rev-vdW-DF2 predicts that solid Lu(C13H28N3)3 (C13H28N3 has SMILES CC(C)N=C([N-]C(C)C)N(C(C)C)C(C)C) (molecular crystal, space group P21/c, Z = 4 in the primitive cell, hypothetical structure based on the Ce analogue) has a mean r(Lu–N) of 2.327 Å, a closest intermolecular H···H contact of 2.12 Å, a smallest intermolecular C–H separation of 2.74 Å and a closest intermolecular C···C contact of 3.46 Å.